Simulation summary

trigonal Zr₂PdAu₃Al₂ (space group P3m1) by MACE-MPA-0 (machine-learned potential) -> elastic modulus C44 53.00 GPa, Poisson's ratio (Hill) 0.318, longitudinal sound velocity v_l (polycrystalline) 4.424 km s⁻¹, transverse acoustic velocity v_T in polycrystalline form 2.286 km s⁻¹, Debye temperature derived from elastic moduli 289.0 K
tetragonal TaRu₃Ga₂ (space group P4/mmm) by DFT (PBEsol) -> elastic modulus C44 100.1 GPa, Poisson's ratio (Hill) 0.300, longitudinal sound velocity v_l (polycrystalline) 5.665 km s⁻¹, transverse acoustic velocity v_T in polycrystalline form 3.030 km s⁻¹, Debye temperature derived from elastic moduli 416.9 K
tetragonal AgCuPbSiTe₄ (space group I-4) by PET-OMat-S (machine-learned potential) -> elastic modulus C44 4.73 GPa, Poisson's ratio (Hill) 0.437, longitudinal sound velocity v_l (polycrystalline) 2.700 km s⁻¹, transverse acoustic velocity v_T in polycrystalline form 0.902 km s⁻¹, Debye temperature derived from elastic moduli 95.93 K
Sc2H2FBr3 (space group P3m1) by PET-MAD-S 1.6+D3(BJ) (machine-learned potential) -> elastic modulus C44 9.84 GPa, Poisson's ratio (Hill) 0.260
trigonal Ca₂CoO₃ (space group P-3m1) by HSE06 hybrid DFT -> elastic modulus C44 77.76 GPa, maximum local spin moment 2.720 Bohr magnetons, Poisson's ratio (Hill) 0.301, longitudinal sound velocity v_l (polycrystalline) 7.144 km s⁻¹, transverse acoustic velocity v_T in polycrystalline form 3.808 km s⁻¹, Debye temperature derived from elastic moduli 550.3 K
hexagonal calcium magnesium silicide (space group P6₃mc) by PET-OMAD-S (machine-learned potential) -> elastic modulus C44 46.49 GPa, Poisson's ratio (Hill) 0.176, longitudinal sound velocity v_l (polycrystalline) 6.530 km s⁻¹, transverse acoustic velocity v_T in polycrystalline form 4.095 km s⁻¹, Debye temperature derived from elastic moduli 477.7 K
tetragonal PtNiAgAl₃ (space group P4mm) by MACE-MPA-0 (machine-learned potential) (remark: doubtful: it relaxed to a cell whose proportions differ from the given one's by over 8%) -> elastic modulus C44 34.37 GPa, Poisson's ratio (Hill) 0.362, longitudinal sound velocity v_l (polycrystalline) 4.526 km s⁻¹, transverse acoustic velocity v_T in polycrystalline form 2.106 km s⁻¹, Debye temperature derived from elastic moduli 290.5 K
cubic NbNiCuAl (space group F-43m) by HSE06 hybrid DFT -> elastic modulus C44 92.43 GPa, Poisson's ratio (Hill) 0.350, longitudinal sound velocity v_l (polycrystalline) 5.905 km s⁻¹, transverse acoustic velocity v_T in polycrystalline form 2.838 km s⁻¹, Debye temperature derived from elastic moduli 398.6 K
trigonal Ge₂SnS₂Se (space group P3m1) by PET-OMat-S (machine-learned potential) -> elastic modulus C44 27.53 GPa, Poisson's ratio (Hill) 0.265, longitudinal sound velocity v_l (polycrystalline) 3.543 km s⁻¹, transverse acoustic velocity v_T in polycrystalline form 2.004 km s⁻¹, Debye temperature derived from elastic moduli 231.7 K
tetragonal MgMoPt₆ (space group P4/mmm) by EAM (force field) -> elastic modulus C44 54.95 GPa, Poisson's ratio (Hill) 0.401, longitudinal sound velocity v_l (polycrystalline) 3.871 km s⁻¹, transverse acoustic velocity v_T in polycrystalline form 1.571 km s⁻¹, Debye temperature derived from elastic moduli 212.3 K
Ag5SnSb (space group P4/mmm) by PET-OMat-S (machine-learned potential) (remark: doubtful: it relaxed to a cell whose proportions differ from the given one's by over 8%) -> elastic modulus C44 25.98 GPa, Poisson's ratio (Hill) 0.404, longitudinal sound velocity v_l (polycrystalline) 3.160 km s⁻¹, transverse acoustic velocity v_T in polycrystalline form 1.270 km s⁻¹, Debye temperature derived from elastic moduli 154.2 K
tetragonal YMoSi (space group P4/nmm) by SevenNet-l3i5 (machine-learned potential) -> elastic modulus C44 49.54 GPa, Poisson's ratio (Hill) 0.306, longitudinal sound velocity v_l (polycrystalline) 4.792 km s⁻¹, transverse acoustic velocity v_T in polycrystalline form 2.535 km s⁻¹, Debye temperature derived from elastic moduli 310.4 K
TiZnIn2 (space group P4/mmm) by HSE06 hybrid DFT (remark: doubtful: differences from other cells or methods may come from unequal k-meshes, smearings or other settings) -> elastic modulus C44 46.20 GPa
zinc blende cobalt mononitride by DFT (PBEsol) -> elastic modulus C44 66.71 GPa, Poisson's ratio (Hill) 0.411, longitudinal sound velocity v_l (polycrystalline) 7.307 km s⁻¹, transverse acoustic velocity v_T in polycrystalline form 2.844 km s⁻¹, Debye temperature derived from elastic moduli 457.3 K
rhombohedral Au₅Pb (space group R32) by EAM (force field) -> elastic modulus C44 14.75 GPa, Poisson's ratio (Hill) 0.471, longitudinal sound velocity v_l (polycrystalline) 2.711 km s⁻¹, transverse acoustic velocity v_T in polycrystalline form 0.633 km s⁻¹, Debye temperature derived from elastic moduli 80.56 K
hexagonal Ba₂Zn₂SiSn (space group P-6m2) by PET-MAD-S 1.6 (machine-learned potential) -> elastic modulus C44 26.91 GPa, Poisson's ratio (Hill) 0.240, longitudinal sound velocity v_l (polycrystalline) 3.958 km s⁻¹, transverse acoustic velocity v_T in polycrystalline form 2.315 km s⁻¹, Debye temperature derived from elastic moduli 247.9 K
rhombohedral MnHfF₆ (space group R-3) by DFT (PBEsol) -> elastic modulus C44 28.13 GPa, maximum local spin moment 4.370 Bohr magnetons, Poisson's ratio (Hill) 0.064, longitudinal sound velocity v_l (polycrystalline) 3.149 km s⁻¹, transverse acoustic velocity v_T in polycrystalline form 2.149 km s⁻¹, Debye temperature derived from elastic moduli 270.6 K
PdIn2F6 (space group Fm-3m) by DFT-LDA -> elastic modulus C44 4.91 GPa, Poisson's ratio (Hill) 0.413, longitudinal sound velocity v_l (polycrystalline) 2.685 km s⁻¹, transverse acoustic velocity v_T in polycrystalline form 1.034 km s⁻¹, Debye temperature derived from elastic moduli 140.5 K
CsKSe (space group P42/mmc) by MACE-MPA-0 (machine-learned potential) -> elastic modulus C44 8.03 GPa, Poisson's ratio (Hill) 0.277, longitudinal sound velocity v_l (polycrystalline) 3.257 km s⁻¹, transverse acoustic velocity v_T in polycrystalline form 1.808 km s⁻¹, Debye temperature derived from elastic moduli 166.4 K
rhombohedral LuInTe₂ (space group R3m) by DFT (PBEsol) -> elastic modulus C44 24.33 GPa, Poisson's ratio (Hill) 0.248, longitudinal sound velocity v_l (polycrystalline) 2.900 km s⁻¹, transverse acoustic velocity v_T in polycrystalline form 1.679 km s⁻¹, Debye temperature derived from elastic moduli 175.9 K
trigonal W₂TiMoSe₈ (space group P3m1) by rVV10 -> elastic modulus C44 11.11 GPa, Poisson's ratio (Hill) 0.260
tetragonal ordered Zn₀.₂Cd₀.₈Se (space group I-4) by PET-OMAD-S (machine-learned potential) -> elastic modulus C44 24.98 GPa, Poisson's ratio (Hill) 0.354, longitudinal sound velocity v_l (polycrystalline) 3.694 km s⁻¹, transverse acoustic velocity v_T in polycrystalline form 1.757 km s⁻¹, Debye temperature derived from elastic moduli 196.5 K
tetragonal ordered Cd₀.₄Zn₀.₆Te (space group I-4m2) by MACE-MPA-0 (machine-learned potential) -> elastic modulus C44 22.07 GPa, Poisson's ratio (Hill) 0.327, longitudinal sound velocity v_l (polycrystalline) 3.376 km s⁻¹, transverse acoustic velocity v_T in polycrystalline form 1.711 km s⁻¹, Debye temperature derived from elastic moduli 179.0 K
rhombohedral Ge₄SF₆ (space group R3) by SevenNet-l3i5+D3(BJ) (machine-learned potential) -> elastic modulus C44 5.61 GPa, Poisson's ratio (Hill) 0.368
tetragonal Ag₂HgO₄ (space group I4₁/a) by DFT (PBEsol) -> elastic modulus C44 37.61 GPa, Poisson's ratio (Hill) 0.365, longitudinal sound velocity v_l (polycrystalline) 4.108 km s⁻¹, transverse acoustic velocity v_T in polycrystalline form 1.891 km s⁻¹, Debye temperature derived from elastic moduli 272.1 K
Sr2CuAl (space group R3m) by PET-OMat-S (machine-learned potential) -> elastic modulus C44 8.65 GPa, Poisson's ratio (Hill) 0.323, longitudinal sound velocity v_l (polycrystalline) 3.462 km s⁻¹, transverse acoustic velocity v_T in polycrystalline form 1.769 km s⁻¹, Debye temperature derived from elastic moduli 182.9 K
rhombohedral Ca₂CN₂O (space group R-3m) by MACE-MPA-0 (machine-learned potential) -> elastic modulus C44 14.98 GPa, Poisson's ratio (Hill) 0.341
rhombohedral In₇P₄As₂Sb (space group R3m) by PET-OMat-S (machine-learned potential) -> elastic modulus C44 24.07 GPa, Poisson's ratio (Hill) 0.274, Vickers hardness (empirical model) 4.014 GPa, longitudinal sound velocity v_l (polycrystalline) 4.152 km s⁻¹, transverse acoustic velocity v_T in polycrystalline form 2.315 km s⁻¹, Debye temperature derived from elastic moduli 250.7 K
PdNiIn2 (space group Fm-3m) by HSE06 hybrid DFT -> elastic modulus C44 58.39 GPa, Poisson's ratio (Hill) 0.365, longitudinal sound velocity v_l (polycrystalline) 4.269 km s⁻¹, transverse acoustic velocity v_T in polycrystalline form 1.969 km s⁻¹, Debye temperature derived from elastic moduli 260.0 K
trigonal HgZn₅Se₆ (space group P3m1) by PET-MAD-S 1.6+D3(BJ) (machine-learned potential) -> elastic modulus C44 21.77 GPa, Poisson's ratio (Hill) 0.318, longitudinal sound velocity v_l (polycrystalline) 3.969 km s⁻¹, transverse acoustic velocity v_T in polycrystalline form 2.052 km s⁻¹, Debye temperature derived from elastic moduli 239.1 K
trigonal MgNi₃Ag₂ (space group P-3m1) by PET-OMat-S (machine-learned potential) -> elastic modulus C44 29.70 GPa, Poisson's ratio (Hill) 0.389, longitudinal sound velocity v_l (polycrystalline) 4.402 km s⁻¹, transverse acoustic velocity v_T in polycrystalline form 1.878 km s⁻¹, Debye temperature derived from elastic moduli 262.3 K
tetragonal Ti₂V₂GeSi (space group P4mm) by MACE-MPA-0 (machine-learned potential) -> elastic modulus C44 91.84 GPa, Poisson's ratio (Hill) 0.296